| Crystal | Symmetry | System | Method | Remark | Result |
|---|---|---|---|---|---|
| ordered Ga$_2$Te$_{1.5}$Se$_{1.5}$ | P1, triclinic | under 8 GPa | r2SCAN | - | lowest optical phonon at the zone centre (negative if imaginary) 43.57 cm⁻¹; mean electronic relative permittivity 9.346; long-wavelength refractive index (mean over directions) 3.057 |
| CsK$_2$OI | P4/mmm, tetragonal | - | PBEsol | - | formation energy -1.31 eV/atom |
| WC-type RuB | - | under biaxial strain of +1% in the (10$\bar{1}$0) plane | SCAN | - | density of states within about 0.2 eV of the Fermi level 0.246 states/eV per atom; mean Fermi velocity 7.212 10⁵ m/s; energy relative to the unstrained cell 4.446 meV/atom; mean in-plane stress, positive in tension 7.157 GPa |
| antiperovskite Co$_3$PdN | - | - | r2SCAN | - | volume 10.9 Å³/atom |
| Hf$_{10}$PbSi | C2/m, monoclinic | - | HSE12s | - | density of states within about 0.4 eV of the Fermi level 0.674 states/eV per atom |
| AgAsSe | P$\bar{3}$m1, trigonal | in the unit cell of CuAsSe | r2SCAN | - | mean distance to the nearest neighbour 2.343 Å; mean distance from the Ag site to its 4 nearest neighbours 2.407 Å |
| ordered PdIn$_{0.5}$Al$_{0.5}$ | P6$_3$/mmc, hexagonal | - | PBEsol | - | density of states within about 0.2 eV of the Fermi level 0.314 states/eV per atom; shear modulus (Hill average) 48.11 GPa; Young's modulus (Hill average) 129.4 GPa; energy relative to the P4/mmm structure 52.97 meV/atom; Poisson's ratio (Hill average) 0.345; longitudinal speed of sound in a polycrystal 4.789 km/s |
| Na2PdC2 | P-3m1 | - | r2SCAN | - | volume 17.8 Å³/atom |
| Y2Si | R-3m | - | mBEEF | - | density of states within about 0.2 eV of the Fermi level 0.780 states/eV per atom; mean Fermi velocity 2.607 10⁵ m/s |
| Cu$_3$Ni$_3$Sn$_2$ | Fmmm, orthorhombic | under biaxial strain of +1.5% in the (100) plane | HISS+SOC | doubtful: it relaxed to a cell whose proportions differ from the given one's by over 8% | density of states within about 0.2 eV of the Fermi level 0.339 states/eV per atom; energy relative to the unstrained cell 1.834 meV/atom; mean in-plane stress, positive in tension 0.869 GPa |
| Sc$_2$AlN$_3$ | P$\bar{3}$m1, trigonal | - | LDA | - | computed band gap 0.22 eV |
| PbSe | R3m | - | PET-MAD-S 1.6 (machine-learned potential) | without LO-TO splitting | highest zone-center phonon frequency 169 cm-1 |